Computed values

Q: What does harmonic transition-state theory on optB88-vdW//rev-vdW-DF2 give for CH₂CC(O)O* dissociation to CHCC(O)O* + H* at the (100) surface of iridium (remark: the same calculation in rev-vdW-DF2 missed its lab check on barriers)?
A: The log10 of the forward rate constant in s⁻¹ (200 °C) is 8.8, the log10 of the forward rate constant in s⁻¹ (300 °C) is 9.5, the log10 of the forward rate constant in s⁻¹ (400 °C) is 10.1 and the log10 of the backward rate constant in s⁻¹ (300 °C, per site at unit coverages) is 7.3.

Task: estimate the harmonic transition-state theory on RPBE//rev-vdW-DF2 result for Rh(100): cyclo[CH(O)CH₂CH₂CHCHCH₂CH₂CH]* → cyclo[CCH(O)CH₂CH₂CHCHCH₂CH₂]* + H*.
Answer: log10 of the forward rate constant in s⁻¹ (200 °C) 12.6, log10 of the forward rate constant in s⁻¹ (300 °C) 12.7, log10 of the forward rate constant in s⁻¹ (400 °C) 12.8 and log10 of the backward rate constant in s⁻¹ (300 °C, per site at unit coverages) 6.7